Calculated properties

According to r²SCAN, Cu2In2Se3S in C2 has a hydrostatic pressure coefficient of the energy gap of 37.9 meV/GPa, a theoretical volume deformation potential of the band gap a_V of -2.43 eV, a theoretical dE_g^dir/d ln V of -2.43 eV and a bulk modulus (K) of 64.1 GPa.
At the r²SCAN level, NiAs-type chromium monotelluride shows an average partial charge on chromium by Bader partitioning of 0.91 e and an average partial charge on tellurium by Bader partitioning of -0.91 e.
According to r²SCAN, TlBa3RhO6 in R-3c has an in-plane electron effective mass m*_ab of 0.69 m0 and a conduction-band effective mass along c of 0.51 m0.
According to r²SCAN+U, FeVMoO7 in P-1 has an elastic stiffness C45 of 5.4 GPa, an elastic stiffness C46 of 5.3 GPa and an elastic stiffness C56 of -2.2 GPa.
According to r²SCAN, CsLiAc2O4 in Cmcm has an energy separation between the two highest valence bands of 0.00 eV.
According to r²SCAN, SrLa3Cu2O8 in Amm2 has a ΔH_f of -2.68 eV/atom.
At the r²SCAN level, Ti4AlGeC2 in P-6m2 shows a reflectivity at 450 nm of 45 %, a reflectivity at 550 nm of 46 %, a reflectivity at 633 nm of 49 % and a reflectivity at 650 nm of 50 %.
At the r²SCAN level, Nb6AlSn in Pm-3 shows a smallest niobium–niobium separation d_min of 2.53 Å, a minimum Nb–Al interatomic distance of 2.91 Å and a minimum Nb–Sn interatomic distance of 2.95 Å.
According to r²SCAN+U shifted to the HSE06 gap, LiGaV4O8 in I-4 has an index of refraction at 589 nm for light polarized perpendicular to the c-axis of 2.23 and a n (E ∥ c, λ = 589 nm) of 2.40.
According to r²SCAN+rVV10, CsNd2CuSe4 in Cmcm has an electron effective mass along the a axis of 0.28 m0, an electron effective mass along the b axis of 0.94 m0 and a conduction-band effective mass along c of 1.7 m0.
According to r²SCAN, ScHfPd2 in Fm-3m has an average partial charge on scandium by Bader partitioning of 1.61 e, an average partial charge on hafnium by Bader partitioning of 1.60 e and an average partial charge on palladium by Bader partitioning of -1.60 e.
According to r²SCAN+U+rVV10, FrMoBr6 in C2/c has a local magnetic moment on Mo of 1.07 Bohr magnetons.
At the r²SCAN level, Mg3ZrAu4 in P4/mmm shows an electric field gradient (EFG) V_zz at zirconium nuclei of 1.43 ×10²¹ V/m², an asymmetry parameter η of the Zr EFG tensor of 0.00, a magnitude of the Zr quadrupole coupling constant of 6.09 MHz and a highest ν_NQR(Zr) of 1.83 MHz.
According to r²SCAN+rVV10, UBr2F in R3m has a conduction-band effective mass of 0.91 m0.
According to r²SCAN+rVV10, GeNTe in C2/m has a bulk modulus (K) of 11.7 GPa.
At the r²SCAN level, V2RhC in R-3m shows a theoretical band gap E_g of 0.00 eV.
At the r²SCAN level, Ca4MgIr in C2/c shows an optical absorption per unit volume of a small spherical particle in water between 400 and 700 nm of 41 μm²/μm³ and an optical absorption per unit volume of a small spherical particle in water between 700 and 1350 nm of 6.3 μm²/μm³.
At the r²SCAN level, MoRh2 in Pnma shows an electric field gradient (EFG) V_zz at molybdenum nuclei of 1.20 ×10²¹ V/m², an asymmetry parameter η of the Mo EFG tensor of 0.94, a magnitude of the Mo quadrupole coupling constant of 0.637 MHz and a highest ν_NQR(Mo) of 0.170 MHz.
At the r²SCAN level, NiSc6S4 in Cmcm shows an electric field gradient (EFG) V_zz at nickel nuclei of -4.78 ×10²¹ V/m², an asymmetry parameter η of the Ni EFG tensor of 0.88, a magnitude of the Ni quadrupole coupling constant of 18.7 MHz and a highest ν_NQR(Ni) of 10.5 MHz.
According to r²SCAN+U+rVV10 shifted to the HSE06 gap, Li2CaMnI6 in R3 has an index of refraction at 589 nm for light polarized perpendicular to the c-axis of 2.10 and a n (E ∥ c, λ = 589 nm) of 2.11.
According to r²SCAN, Sr2Cu6GaAl in R-3m has a reflectivity at 450 nm of 53 %, a reflectivity at 550 nm of 69 %, a reflectivity at 633 nm of 72 % and a reflectivity at 650 nm of 72 %.
At the r²SCAN level, KNp(SO4)2 in P-1 shows an elastic stiffness C44 of 33.0 GPa, an elastic stiffness C55 of 34.5 GPa, an elastic stiffness C66 of 29.8 GPa, an elastic stiffness C14 of -9.6 GPa, an elastic stiffness C15 of 2.1 GPa and an elastic stiffness C16 of -3.2 GPa.
According to r²SCAN+rVV10, C13H10Cl2N2O in P-1 has a mean C Bader volume of 9.2 Å³, a mean H Bader volume of 6.0 Å³, a mean O Bader volume of 17.6 Å³, a mean N Bader volume of 18.1 Å³ and a mean Cl Bader volume of 29.7 Å³.
At the r²SCAN level, ordered Mg0.75Zn0.25O in Cmmm shows an energy separation between the two highest valence bands of 0.00 eV.